We ran DFT-r2SCAN on Na2CrIr2S6 [C2/m, no. 12] and found that its electron occupation of the 3d subshell per chromium atom is 4.7, its occupied Cr 3d band centre relative to EF is -2.13 eV, its electron occupation of the 5d subshell per iridium atom is 7.5, its occupied Ir 5d band centre relative to EF is -2.71 eV, its electron occupation of the 3p subshell per sulfur atom is 4.6 and its occupied S 3p band centre relative to EF is -3.34 eV.